DFT results

B2CO (#156); rev-vdW-DF2; volume: 7.5 Å³ per atom